Computed values

formula; case; method; remark; quadrupole coupling C_Q of ¹¹⁵In [MHz]
amorphous In-Ga mixed oxide with a molar In-to-Ga ratio of 1:2; "In atom (bonded to 5 O; to 6 O without the defect; 3.54 Å from the defect) at an O vacancy (charge 0; the missing O was bonded to 2 Ga; nearest metals Ga at 1.6 Å, Ga at 1.7 Å, Ga at 2.6 Å, In at 3.3 Å and In at 3.5 Å)"; LAK on r2SCAN geometries; "such values missed their lab check, which had only other elements; a learned potential made the glass"; 284